Simulation summary

crystal, case, method, remark, C_Q (e²qQ/h) of ²H [MHz], EFG asymmetry parameter η
non-crystalline In-Zn oxide of metal composition In:Zn = 2:1, "H atom (of a hydroxyl; nearest O at 0.975 and 2.60 Å; its O has In at 2.22 Å (which has 5 O), In at 2.30 Å (5 O), In at 2.44 Å (6 O); H at 1.70 Å) at two interstitial H from a split H2 (charge 0; as one H on metal and a hydroxyl; the metals nearest to either H are Zn at 1.7 Å, In at 2.1 Å, In at 2.6 Å, In at 2.8 Å and In at 2.9 Å)", LAK on r2SCAN geometries, "such values missed their lab check, which had only other elements; a learned potential made the glass", 0.270, 0.02
non-crystalline In-Zn oxide of metal composition In:Zn = 1:2, "H atom (neighbours Zn at 1.60 Å (which has 3 O), In at 2.19 Å (6 O); nearest O at 2.52 and 2.61 Å) at interstitial H (charge -1; as H on metal; nearest metals Zn at 1.6 Å, In at 2.2 Å, Zn at 2.4 Å, In at 3.1 Å and Zn at 3.1 Å)", HSE06 on r2SCAN geometries, "such values missed their lab check, which had only other elements; a learned potential made the glass; usually not the lowest form at this charge", 0.070, 0.02
a-In–Ga–Zn–O with cation ratio In:Ga:Zn = 2:3:1, "H atom (neighbours Ga at 1.64 Å (which has 3 O), In at 1.90 Å (4 O); nearest O at 2.61 and 2.64 Å) at interstitial H (charge -1; as H on metal; nearest metals Ga at 1.6 Å, In at 1.9 Å, Ga at 2.9 Å, In at 3.3 Å and Ga at 3.4 Å)", HSE06 on r2SCAN geometries, "such values missed their lab check, which had only other elements; a learned potential made the glass; usually not the lowest form at this charge; includes a lasting rearrangement of the glass", 0.084, 0.19
a-In–Ga–Zn–O with cation ratio In:Ga:Zn = 5:1:6, "H atom (neighbours Zn at 1.63 Å (which has 3 O), Zn at 1.65 Å (3 O); nearest O at 2.89 and 2.91 Å) at an O vacancy holding one H (charge -1; as H on metal; the missing O was bonded to 1 In and 2 Zn; nearest metals Zn at 1.9 Å, Zn at 2.0 Å, In at 2.4 Å, In at 2.7 Å and Zn at 2.8 Å)", LAK on r2SCAN geometries, "such values missed their lab check, which had only other elements; a learned potential made the glass; metals trap two of the electrons, and in HSE06 such forms are almost never as stable as charge +1", 0.087, 0.22
non-crystalline In-Ga oxide of metal composition In:Ga = 1:2, "H atom (neighbours Ga at 1.54 Å (which has 3 O); nearest O at 2.56 and 2.58 Å) at interstitial H (charge -1; as H on metal; nearest metals Ga at 1.5 Å, Ga at 2.5 Å, Ga at 3.0 Å, Ga at 3.1 Å and Ga at 3.3 Å)", DFT-r2SCAN, "such values missed their lab check, which had only other elements; a learned potential made the glass; usually not the lowest form at this charge", 0.082, 0.04
non-crystalline In-Ga oxide of metal composition In:Ga = 3:1, "H atom (neighbours Ga at 1.88 Å (which has 5 O), In at 1.92 Å (4 O), In at 2.25 Å (5 O); nearest O at 2.47 and 2.48 Å) at an O vacancy holding one H (charge -1; as H on metal; the missing O was bonded to 3 In and 1 Ga; nearest metals In at 1.9 Å, In at 2.0 Å, Ga at 2.1 Å, In at 2.7 Å and Ga at 3.7 Å)", LAK on r2SCAN geometries, "such values missed their lab check, which had only other elements; a learned potential made the glass; it may ionize in a larger cell; metals trap two of the electrons, and in HSE06 such forms are almost never as stable as charge +1", 0.050, 0.37
non-crystalline In-Zn oxide of metal composition In:Zn = 1:5, "H atom (neighbours Zn at 1.85 Å (which has 4 O), In at 1.87 Å (4 O), In at 2.45 Å (3 O); nearest O at 2.57 and 2.58 Å) at an O vacancy holding one H (charge -1; as H on metal; the missing O was bonded to 2 In and 1 Zn; nearest metals In at 1.7 Å, Zn at 1.8 Å, In at 2.6 Å, Zn at 2.8 Å and In at 3.0 Å)", DFT-r2SCAN, "such values missed their lab check, which had only other elements; a learned potential made the glass; it may ionize in a larger cell; metals trap two of the electrons, and in HSE06 such forms are almost never as stable as charge +1", 0.047, 0.30
non-crystalline In-Zn oxide of metal composition In:Zn = 5:1, "H atom (neighbours In at 1.86 Å (which has 3 O); nearest O at 2.61 and 2.70 Å) at an O vacancy holding two H (charge 0; as two H on metals; the missing O was bonded to 3 In; nearest metals In at 1.8 Å, In at 2.2 Å, In at 2.3 Å, In at 3.1 Å and In at 3.3 Å)", HSE06 on r2SCAN geometries, "such values missed their lab check, which had only other elements; a learned potential made the glass; includes a lasting rearrangement of the glass", 0.038, 0.26
a-In–Ga–Zn–O with cation ratio In:Ga:Zn = 4:1:1, "H atom (of a hydroxyl; nearest O at 1.019 and 1.58 Å; its O has Ga at 1.94 Å (which has 4 O), In at 2.20 Å (3 O), In at 2.32 Å (6 O)) at interstitial H (charge -1; as a hydroxyl; nearest metals Ga at 2.5 Å, Ga at 2.5 Å, In at 2.6 Å, In at 2.7 Å and In at 2.8 Å)", LAK on r2SCAN geometries, "such values missed their lab check, which had only other elements; a learned potential made the glass; the structure isn't a minimum in HSE06; metals trap two of the electrons, and in HSE06 such forms are almost never as stable as charge +1", 0.151, 0.06
a-In–Ga–Zn–O with cation ratio In:Ga:Zn = 2:1:1, "H atom (neighbours Zn at 1.64 Å (which has 3 O), Zn at 1.73 Å (3 O); nearest O at 2.67 and 2.71 Å) at an O vacancy with one H 2.3 Å away (charge -1; as H on metal; the missing O was bonded to 1 In, 1 Ga and 1 Zn; the metals nearest to the vacant site are Ga at 1.6 Å, In at 1.8 Å, Zn at 2.6 Å, Zn at 2.9 Å and Ga at 3.4 Å)", LAK on r2SCAN geometries, "such values missed their lab check, which had only other elements; a learned potential made the glass; metals trap two of the electrons, and in HSE06 such forms are almost never as stable as charge +1", 0.077, 0.25
amorphous Ga-Zn oxide (Ga:Zn = 2:1), "H atom (of a hydroxyl; nearest O at 0.979 and 2.19 Å; its O has Ga at 1.86 Å (which has 4 O), Ga at 2.00 Å (5 O)) at interstitial H (charge -1; as a hydroxyl; nearest metals Ga at 2.4 Å, Ga at 2.6 Å, Ga at 2.9 Å, Zn at 3.0 Å and Ga at 3.1 Å)", DFT-r2SCAN, "such values missed their lab check, which had only other elements; a learned potential made the glass; metals trap two of the electrons", 0.254, 0.09
non-crystalline In-Ga oxide of metal composition In:Ga = 2:1, "H atom (neighbours Ga at 1.65 Å (which has 4 O), In at 2.20 Å (5 O); nearest O at 2.55 and 2.75 Å) at an O vacancy holding one H (charge -1; as H on metal; the missing O was bonded to 1 In and 2 Ga; nearest metals Ga at 1.8 Å, Ga at 2.0 Å, In at 2.4 Å, Ga at 2.8 Å and In at 3.1 Å)", LAK on r2SCAN geometries, "such values missed their lab check, which had only other elements; a learned potential made the glass; it may ionize in a larger cell; metals trap two of the electrons, and in HSE06 such forms are almost never as stable as charge +1", 0.069, 0.11
glassy InGaZnO4, "H atom (neighbours In at 1.74 Å (which has 4 O), In at 1.93 Å (4 O); nearest O at 2.26 and 2.33 Å) at an O vacancy holding one H (charge -1; as H on metal; the missing O was bonded to 3 In; nearest metals In at 1.7 Å, In at 1.8 Å, In at 2.2 Å, Zn at 3.1 Å and In at 3.2 Å)", DFT-r2SCAN, "such values missed their lab check, which had only other elements; a learned potential made the glass; it may ionize in a larger cell; metals trap two of the electrons, and in HSE06 such forms are almost never as stable as charge +1", 0.080, 0.09
a-In–Ga–Zn–O with cation ratio In:Ga:Zn = 3:2:1, "H atom (neighbours Ga at 1.57 Å (which has 3 O), In at 2.15 Å (5 O); nearest O at 2.62 and 2.65 Å) at an O vacancy holding one H (charge -1; as H on metal; the missing O was bonded to 1 In and 2 Ga; nearest metals Ga at 1.8 Å, In at 2.4 Å, Ga at 2.8 Å, In at 3.4 Å and Ga at 3.5 Å)", DFT-r2SCAN, "such values missed their lab check, which had only other elements; a learned potential made the glass; it may ionize in a larger cell; metals trap two of the electrons, and in HSE06 such forms are almost never as stable as charge +1", 0.078, 0.19
a-In–Ga–Zn–O with cation ratio In:Ga:Zn = 10:1:1, "H atom (of a hydroxyl; nearest O at 0.996 and 1.51 Å; its O has Zn at 1.93 Å (which has 5 O), In at 2.08 Å (6 O)) at interstitial H (charge +1; as a hydroxyl; nearest metals In at 2.6 Å, In at 2.6 Å, Zn at 2.7 Å, In at 2.8 Å and In at 3.3 Å)", DFT-r2SCAN, "such values missed their lab check, which had only other elements; a learned potential made the glass", 0.192, 0.08
a-In–Ga–Zn–O with cation ratio In:Ga:Zn = 4:2:3, "H atom (neighbours Ga at 1.67 Å (which has 2 O), Zn at 1.84 Å (3 O); nearest O at 2.73 and 2.77 Å) at an O vacancy holding two H (charge 0; as two H on metals; the missing O was bonded to 1 In, 1 Ga and 2 Zn; nearest metals Ga at 1.6 Å, Zn at 1.9 Å, In at 2.5 Å, Zn at 2.7 Å and Zn at 3.4 Å)", LAK on r2SCAN geometries, "such values missed their lab check, which had only other elements; a learned potential made the glass", 0.050, 0.54
non-crystalline Ga-Zn oxide of metal composition Ga:Zn = 5:1, "H atom (of a hydroxyl; nearest O at 0.972 and 2.20 Å; its O has Ga at 1.87 Å (which has 4 O), Ga at 2.19 Å (5 O)) at interstitial H (charge +1; as a hydroxyl; nearest metals Ga at 2.3 Å, Ga at 2.8 Å, Ga at 2.9 Å, Zn at 2.9 Å and Ga at 3.1 Å)", HSE06 on r2SCAN geometries, "such values missed their lab check, which had only other elements; a learned potential made the glass", 0.281, 0.06
a-In–Ga–Zn–O with cation ratio In:Ga:Zn = 1:1:2, "H atom (neighbours Ga at 1.62 Å (which has 3 O), Zn at 1.87 Å (3 O); nearest O at 2.76 and 2.91 Å) at an O vacancy holding one H (charge +1; as H on metal; the missing O was bonded to 2 Ga and 1 Zn; nearest metals Ga at 1.7 Å, Zn at 2.1 Å, Ga at 2.4 Å, Zn at 3.5 Å and Zn at 3.6 Å)", LAK on r2SCAN geometries, "such values missed their lab check, which had only other elements; a learned potential made the glass", 0.067, 0.36
a-In–Ga–Zn–O with cation ratio In:Ga:Zn = 1:3:6, "H atom (neighbours Zn at 1.64 Å (which has 3 O), Zn at 1.68 Å (3 O); nearest O at 2.86 and 2.88 Å) at an O vacancy holding two H (charge +2; as one H on metal and a hydroxyl; the missing O was bonded to 4 Zn; nearest metals Zn at 1.8 Å, Zn at 2.1 Å, Zn at 2.7 Å, Zn at 2.9 Å and Ga at 3.5 Å)", HSE06 on r2SCAN geometries, "such values missed their lab check, which had only other elements; a learned potential made the glass", 0.067, 0.44
non-crystalline In-Ga oxide of metal composition In:Ga = 1:1, "H atom (neighbours In at 1.80 Å (which has 5 O); nearest O at 2.58 and 2.70 Å; H at 1.87 Å) at two interstitial H from a split H2 (charge 0; as one H on metal and a hydroxyl; the metals nearest to either H are In at 1.8 Å, Ga at 2.3 Å, In at 2.7 Å, In at 2.7 Å and In at 2.8 Å)", DFT-r2SCAN, "such values missed their lab check, which had only other elements; a learned potential made the glass", 0.043, 0.11